First-principles data

With r²SCAN, we obtain for an O atom (bonded to 3 Ga; 2.77 Å from the defect) at an O vacancy holding one H (charge +1; as H on metal; the missing O was bonded to 1 In, 1 Ga and 2 Zn; nearest metals Ga at 1.9 Å, Zn at 2.4 Å, Zn at 2.5 Å, In at 2.8 Å and Ga at 3.3 Å) in amorphous phase of InGaZnO4 (270 K/ps quench) (remark: not checked against measurements; a learned potential made the glass; without the cell's charged background, about 0.2 eV higher per unit of positive charge; with the core hole its sign may differ) an initial-state O 1s core-level shift (CLS) from the mean O binding energy in the defect-free film of 0.75 eV and a ΔEB(O 1s, initial state) with respect to the same site in the defect-free cell of -0.01 eV.

Calculations on a-In-Ga-Zn-O (In:Ga:Zn = 2:1:2) containing an H_i defect with HSE (remark: a learned potential made the glass; not checked against measurements) yield a σ_sites of the minimum single-hop proton hopping barrier to another O, q = +1 of 0.27 eV.

Calculations on the gas-phase dissociative ionization e⁻ + Ir(MeCp)(CO)2 → Ir(MeCp)(CO)⁺ + CO + 2 e⁻ with PBE0-D3(BJ)//ωB97X-D3(BJ) (remark: not checked against measurements) yield a thermodynamic threshold (T = 0 K) of 9.82 eV.

With HSE06-D3(BJ)//r²SCAN+rVV10, we obtain for GeH4 adsorbed on buckled-dimer p(2×2) phase of the clean (100) face of germanium (1.28 nm² of surface per supercell) (remark: not checked against measurements) a non-dissociative adsorption energy (negative if bound) of -0.51 eV.